Calculated properties

compound; space group; system; method; remark; result
chromium disulfide; Pa-3; -; DFT (PBEsol); -; "density of states within about 0.4 eV of the Fermi energy 0.319 states/eV per atom; spin polarisation in the vicinity of the Fermi level -80.35 %; highest spin magnetic moment among all atomic sites 2.183 Bohr magnetons"
Sc6Ir3NiPd2; Cmmm; -; DFT (PBEsol); -; "density of states within about 0.4 eV of the Fermi energy 0.559 states/eV per atom; G_Hill 57.23 GPa; VRH-averaged elastic modulus E 152.2 GPa; max. Γ phonon freq. (computed cell) 317.5 cm-1; mixing energy relative to Sc2IrPd and Sc2IrNi in the P4/mmm structure 6.284 meV per atom; Poisson's ratio from the Hill-averaged bulk and shear moduli 0.329"
Ru3RhSn8; P422; biaxial ε_∥ = +1%, (100) plane; HSEsol+SOC; -; "density of states within about 0.4 eV of the Fermi energy 0.397 states/eV per atom; ΔE vs. the undeformed cell 3.132 meV per atom; average in-plane stress (tensile positive) 2.603 GPa"
Hf3Pd3CuAu2In3; Imm2; -; r2SCAN meta-GGA; -; "density of states within about 0.4 eV of the Fermi energy 0.390 states/eV per atom; max. Γ phonon freq. (computed cell) 165.3 cm-1; mixing energy relative to HfPdCuIn and HfPdAuIn in the F-43m structure 4.313 meV per atom"
SrRu2GaAs; I4mm; -; r2SCAN meta-GGA; -; "density of states within about 0.4 eV of the Fermi energy 0.419 states/eV per atom; max. Γ phonon freq. (computed cell) 282.0 cm-1"
Ba2PdCuP2; Amm2; -; HSE06 hybrid DFT; doubtful; density of states within about 0.4 eV of the Fermi energy 0.213 states/eV per atom
Nb4Ni4SiGe3; I4mm; -; DFT-LDA; -; density of states within about 0.4 eV of the Fermi energy 0.722 states/eV per atom
Rh2CuAl9; P-3m1; -; DFT (PBEsol); -; density of states within about 0.4 eV of the Fermi energy 0.429 states/eV per atom
CoRuPd4Al6; I4/mmm; -; HSE06 hybrid DFT; doubtful: the cells may be in different spin or electronic states, so their differences needn't come from the stated change; "density of states within about 0.4 eV of the Fermi energy 0.223 states/eV per atom; max. Γ phonon freq. (computed cell) 382.2 cm-1"
La3SbBiAs; C2/c; at 1.5 GPa; optB88-vdW; -; density of states within about 0.4 eV of the Fermi energy 0.194 states/eV per atom
PdTe2; P-3m1; -; r2SCAN meta-GGA; -; density of states within about 0.4 eV of the Fermi energy 0.453 states/eV per atom
Zr4Hf4SiGe3; I4mm; on the lattice of Zr4Ti4SiGe3; TM; -; density of states within about 0.4 eV of the Fermi energy 0.619 states/eV per atom